DFT results

When Pt3Al (space group Pm-3m) is calculated with SOGGA, the density of states within about 0.4 eV of the Fermi level is 0.574 states/eV per atom.
When intermetallic PdPtNi3 (space group Pm, monoclinic) is calculated with HISS (remark: doubtful: the cells may be in different spin or electronic states, so their differences needn't come from the stated change), the density of states within about 0.4 eV of the Fermi level is 0.270 states/eV per atom, the spin polarisation near the Fermi level is -18.82 % and the largest spin moment on one atom is 1.382 μB.